Calculated properties

Crystal & Case & Method & Remark & Result \\
\hline
a-InGaZnO4 & O atom (bonded to 3 In and 1 Zn; 3.69 Å from the defect) at interstitial H (charge -1; as a hydroxyl; nearest metals Ga at 2.4 Å, Zn at 2.6 Å, In at 2.8 Å, Ga at 3.1 Å and Zn at 3.3 Å) & LAK on r2SCAN geometries & such values missed their lab check; a learned potential made the glass; metals trap two of the electrons, and in HSE06 such forms are almost never as stable as charge +1; includes a lasting rearrangement of the glass & ¹⁷O quadrupolar coupling constant C_Q -1.46 MHz \\
amorphous In-Ga-Zn-O (In:Ga:Zn = 2:2:1) & O atom (bonded to 1 In and 2 Ga at 1.85 to 2.05 Å), melt-quench model no. 8, without defects & r2SCAN & such values missed their lab check; a learned potential made the glass & ¹⁷O quadrupolar coupling constant C_Q 4.72 MHz; EFG asymmetry parameter η 0.23 \\
amorphous In-Ga-Zn-O (In:Ga:Zn = 5:1:6) & O atom (bonded to 2 In and 2 Zn; 2.30 Å from the defect) at an O vacancy holding one H (charge -1; as H on metal; the missing O was bonded to 2 In and 2 Zn; nearest metals In at 1.6 Å, In at 1.9 Å, In at 2.5 Å, Zn at 2.5 Å and Zn at 2.8 Å) & LAK on r2SCAN geometries & such values missed their lab check; a learned potential made the glass; it may ionize in a larger cell; metals trap two of the electrons, and in HSE06 such forms are almost never as stable as charge +1; includes a lasting rearrangement of the glass & ¹⁷O quadrupolar coupling constant C_Q 3.10 MHz \\
amorphous In-Zn oxide (In:Zn = 1:3) & O atom (bonded to 1 In and 3 Zn at 1.99 to 2.17 Å), defect-free, quenched sample 3 & LAK on r2SCAN geometries & such values missed their lab check; a learned potential made the glass & ¹⁷O quadrupolar coupling constant C_Q -2.46 MHz \\
amorphous In-Ga-Zn-O (In:Ga:Zn = 2:1:1) & O atom (bonded to 2 In and 1 Ga; 2.04 Å from the defect) at interstitial H (charge -1; as a hydroxyl; nearest metals Ga at 2.4 Å, In at 2.5 Å, In at 2.6 Å, Zn at 2.7 Å and In at 3.0 Å) & r2SCAN & such values missed their lab check; a learned potential made the glass; it may ionize in a larger cell; metals trap two of the electrons, and in HSE06 such forms are almost never as stable as charge +1 & ¹⁷O quadrupolar coupling constant C_Q 4.94 MHz; EFG asymmetry parameter η 0.41 \\
amorphous In-Zn mixed oxide with a molar In-to-Zn ratio of 5:1 & O atom (bonded to 2 In and 2 Zn; 3.98 Å from the defect) at interstitial H (charge +1; as a hydroxyl; nearest metals In at 2.6 Å, In at 2.7 Å, In at 2.9 Å, In at 3.0 Å and In at 3.2 Å) & HSE06 on r2SCAN geometries & such values missed their lab check; a learned potential made the glass & ¹⁷O quadrupolar coupling constant C_Q 2.52 MHz \\
amorphous In-Ga-Zn-O (In:Ga:Zn = 4:2:3) & O atom (bonded to 2 In and 1 Ga; 3.27 Å from the defect) at interstitial H (charge -1; as a hydroxyl; nearest metals Zn at 2.4 Å, Zn at 2.6 Å, Ga at 2.7 Å, In at 2.8 Å and In at 2.8 Å) & r2SCAN & such values missed their lab check; a learned potential made the glass; metals trap two of the electrons, and in HSE06 such forms are almost never as stable as charge +1 & ¹⁷O quadrupolar coupling constant C_Q 5.03 MHz; EFG asymmetry parameter η 0.30 \\
amorphous In-Ga-Zn-O (In:Ga:Zn = 5:1:3) & O atom (bonded to 1 In, 1 Ga and 1 Zn at 1.81 to 2.17 Å), melt-quench model no. 1, without defects & r2SCAN & such values missed their lab check; a learned potential made the glass & ¹⁷O quadrupolar coupling constant C_Q 4.11 MHz; EFG asymmetry parameter η 0.25 \\
amorphous In-Ga-Zn-O (In:Ga:Zn = 3:1:2) & O atom (bonded to 2 In and 1 Ga; 2.95 Å from the defect) at an O vacancy holding one H (charge -1; as H on metal; the missing O was bonded to 4 In; nearest metals In at 1.9 Å, In at 2.0 Å, In at 2.3 Å, In at 2.3 Å and Ga at 3.5 Å) & LAK on r2SCAN geometries & such values missed their lab check; a learned potential made the glass; metals trap two of the electrons, and in HSE06 such forms are almost never as stable as charge +1 & ¹⁷O quadrupolar coupling constant C_Q 4.45 MHz \\
amorphous In-Ga-Zn oxide (In:Ga:Zn = 1:2:1) & O atom (bonded to 2 In and 2 Ga; 3.22 Å from the defect) at an O vacancy (charge 0; the missing O was bonded to 3 In; nearest metals In at 1.8 Å, In at 2.0 Å, In at 2.6 Å, Ga at 3.4 Å and Ga at 4.0 Å) & LAK on r2SCAN geometries & such values missed their lab check; a learned potential made the glass; includes a lasting rearrangement of the glass & ¹⁷O quadrupolar coupling constant C_Q -2.92 MHz \\
a-Ga2O3 & O atom (bonded to 3 Ga; 3.67 Å from the defect) at an O vacancy holding one H (charge +1; as H on metal; the missing O was bonded to 3 Ga; nearest metals Ga at 1.7 Å, Ga at 2.0 Å, Ga at 2.0 Å, Ga at 2.9 Å and Ga at 3.1 Å) & LAK on r2SCAN geometries & such values missed their lab check; a learned potential made the glass; the sign means little, as η is near 1 & ¹⁷O quadrupolar coupling constant C_Q -2.59 MHz \\
amorphous In-Ga-Zn oxide (In:Ga:Zn = 1:3:6) & O atom (bonded to 1 In, 1 Ga and 1 Zn; 3.34 Å from the defect) at an O vacancy holding one H (charge -1; as H on metal; the missing O was bonded to 2 Ga and 2 Zn; nearest metals Ga at 1.3 Å, Zn at 1.8 Å, Zn at 2.0 Å, Zn at 3.1 Å and Ga at 3.6 Å) & LAK on r2SCAN geometries & such values missed their lab check; a learned potential made the glass; metals trap two of the electrons, and in HSE06 such forms are almost never as stable as charge +1; includes a lasting rearrangement of the glass & ¹⁷O quadrupolar coupling constant C_Q 4.44 MHz \\